tetragonal Hf2Al (100) in I4/mcm, tetragonal, d_slab = 13.5 Å by r2SCAN+rVV10+SOC -> calculated band gap 0.00 eV
trigonal Cs2NaFeH6 (11-20) in P-3m1, trigonal, d_slab = 12.3 Å by DFT-HSE06 -> largest spin moment on one atom 0.964 μB
hexagonal LaNiGa in P63/mmc, hexagonal, Vac_Ga (q = 0), simulation box of 24 atoms by r2SCAN+rVV10 -> density of states within about 0.4 eV of the Fermi level 0.882 states/eV per atom
tetragonal SrPtCuGa2 in P4/nmm, tetragonal, Zn_Ga (5-fold site), dopant: Zn, 12.5% by DFT-r2SCAN -> density of states within about 0.4 eV of the Fermi level 0.445 states/eV per atom